Computed values

According to rev-vdW-DF2, Ru_6 cluster on the clean GaN(10$\bar{1}$0) surface (no chemical reaction with the support) (remark: the same calculation in r2SCAN+rVV10 missed its lab check; a larger cell may hold a lower, longer shape; the flat form isn't level) has an energy of the heaped or upright form less the flat-lying form of 0.30 eV.

At the HSE06+D3(BJ)//r2SCAN+rVV10 level, Sn cluster with 4 atoms on H-covered Si(111), at one H per top Si atom (no chemical reaction with the support) (remark: the same calculation in r2SCAN+rVV10 missed its lab check; rests on an intact structure that is metastable against reacting with the surface; the flat form isn't level) shows an energy of the heaped or upright form less the flat-lying form of 0.35 eV.

At the RPBE level, a supported Rh_4 cluster on the θ-TaN(0001) surface with a complete NH layer in the next N positions (no chemical reaction with the support) (remark: the same calculation in r2SCAN+rVV10 missed its lab check; a lower flat form between the capping groups may have been missed; rests on an intact structure that is metastable against reacting with the surface; an idealized termination) shows an energy of the heaped or upright form less the flat-lying form of -0.90 eV.

According to RPBE, Ti_5 on β-Mo$_{2}$N-structured tetragonal W$_{2}$N(001), bare surface (no chemical reaction with the support) (remark: the same calculation in r2SCAN+rVV10 missed its lab check; a larger cell may hold a lower, longer shape; rests on an intact structure that is metastable against reacting with the surface; the surface is metastable, as it has a lower form) has an energy of the heaped or upright form less the flat-lying form of 0.84 eV.

At the r2SCAN+rVV10 level, a cluster of 4 Rh atoms on the clean β-Si$_{3}$N$_{4}$(0001) surface (no chemical reaction with the support) (remark: this method missed its lab check; the surface is metastable, as it has a lower form) shows an energy of the heaped or upright form less the flat-lying form of 0.89 eV.

At the PBEsol level, adsorbed Ir cluster of size n = 3 on Cu(111) (no chemical reaction with the support) (remark: the same calculation in r2SCAN+rVV10 missed its lab check) shows an energy of the heaped or upright form less the flat-lying form of 1.70 eV.

At the PBEsol level, a 3-atom Mo nanocluster on the (101) face of α-cristobalite SiO$_{2}$ carrying 2.4 Me3SiO groups/nm² and 2.4 OH groups/nm² (no chemical reaction with the support) (remark: the same calculation in r2SCAN+rVV10 missed its lab check; may include a change of the surface itself; an atom lies within the surface; rests on an intact structure that is metastable against reacting with the surface; the program warned about an electronic state; the flat form isn't level) shows an energy of the heaped or upright form less the flat-lying form of -0.29 eV.

According to r2SCAN+rVV10, a 3-atom In cluster on bare monoclinic HfO2(-111) (unreacted with the surface) (remark: this method missed its lab check; the heaped form may be barely stable, or a saddle) has an energy of the heaped or upright form less the flat-lying form of 0.69 eV.

According to rev-vdW-DF2, a 5-atom titanium cluster supported on monolayer HfS$_{2}$ in the 1T phase (no chemical reaction with the support) (remark: the same calculation in r2SCAN+rVV10 missed its lab check) has an energy of the heaped or upright form less the flat-lying form of 0.10 eV.

At the HSE06+D3(BJ)//r2SCAN+rVV10 level, In ad-cluster of 4 atoms on a freestanding MoS$_{2}$ sheet one layer thick, lacking one in 16 of its top S atoms (no chemical reaction with the support) (remark: the same calculation in r2SCAN+rVV10 missed its lab check; the flat form isn't level) shows an energy of the heaped or upright form less the flat-lying form of 0.52 eV.

According to RPBE, adsorbed Pd cluster of size n = 5 on W(110) (no chemical reaction with the support) (remark: the same calculation in r2SCAN+rVV10 missed its lab check) has an energy of the heaped or upright form less the flat-lying form of 1.85 eV.

At the PBEsol level, Au 6-mer on clean Ge(100) reconstructed p(2×2) with buckled dimers (no chemical reaction with the support) (remark: the same calculation in r2SCAN+rVV10 missed its lab check; rests on an intact structure that is metastable against reacting with the surface) shows an energy of the heaped or upright form less the flat-lying form of 0.72 eV.

According to PBEsol, Cu_5 cluster on the clean InP(110) surface (no chemical reaction with the support) (remark: the same calculation in r2SCAN+rVV10 missed its lab check; may include a change of the surface itself; an atom lies within the surface; rests on an intact structure that is metastable against reacting with the surface) has an energy of the heaped or upright form less the flat-lying form of -0.42 eV.

According to PBEsol, adsorbed Ti cluster of size n = 5 on Al(111) (no chemical reaction with the support) (remark: the same calculation in r2SCAN+rVV10 missed its lab check; a larger cell may hold a lower, longer shape; rests on an intact structure that is metastable against reacting with the surface) has an energy of the heaped or upright form less the flat-lying form of 0.58 eV.

According to RPBE, adsorbed Cu cluster of size n = 6 on Rh(111) (no chemical reaction with the support) (remark: the same calculation in r2SCAN+rVV10 missed its lab check) has an energy of the heaped or upright form less the flat-lying form of 0.70 eV.

According to PBEsol, Rh_5 cluster on the clean AlN(10$\bar{1}$0) surface (no chemical reaction with the support) (remark: the same calculation in r2SCAN+rVV10 missed its lab check; a larger cell may hold a lower, longer shape) has an energy of the heaped or upright form less the flat-lying form of -0.06 eV.

At the PBEsol level, a 4-atom Au cluster on hydroxylated α-Al$_{2}$O$_{3}$(0001), with 15.3 bridging OH per nm² (no chemical reaction with the support) (remark: the same calculation in r2SCAN+rVV10 missed its lab check; the flat form may be barely stable, or a saddle; the flat form isn't level) shows an energy of the heaped or upright form less the flat-lying form of -1.20 eV.

According to RPBE, a 6-atom Cu cluster on bare RuAl(110) (unreacted with the surface) (remark: the same calculation in r2SCAN+rVV10 missed its lab check) has an energy of the heaped or upright form less the flat-lying form of 0.58 eV.

At the HSE06+D3(BJ)//r2SCAN+rVV10 level, a cluster of 2 W atoms on a WSe$_{2}$ monolayer (no chemical reaction with the support) (remark: the same calculation in r2SCAN+rVV10 missed its lab check; rests on an intact structure that is metastable against reacting with the surface) shows an energy of the heaped or upright form less the flat-lying form of 0.08 eV.

At the PBEsol level, adsorbed Rh cluster of size n = 4 on Ru(0001) (no chemical reaction with the support) (remark: the same calculation in r2SCAN+rVV10 missed its lab check; a larger cell may hold a lower, longer shape) shows an energy of the heaped or upright form less the flat-lying form of 1.54 eV.

According to PBEsol, Pt_6/TiN(111)-Ti (clean surface, Ti-terminated) (no chemical reaction with the support) (remark: the same calculation in r2SCAN+rVV10 missed its lab check; a larger cell may hold a lower, longer shape; the slab's magnetism may be an artefact) has an energy of the heaped or upright form less the flat-lying form of 2.73 eV.

According to PBEsol, a 5-atom W cluster on bare WC(0001), ending in W (unreacted with the surface) (remark: the same calculation in r2SCAN+rVV10 missed its lab check) has an energy of the heaped or upright form less the flat-lying form of 1.01 eV.

According to rev-vdW-DF2, a 2-atom Ru cluster on monolayer h-BN (unreacted with the surface) (remark: the same calculation in r2SCAN+rVV10 missed its lab check) has an energy of the heaped or upright form less the flat-lying form of 0.19 eV.

At the RPBE level, a 5-atom In cluster on Ta(110) (unreacted with the surface) (remark: the same calculation in r2SCAN+rVV10 missed its lab check) shows an energy of the heaped or upright form less the flat-lying form of 0.50 eV.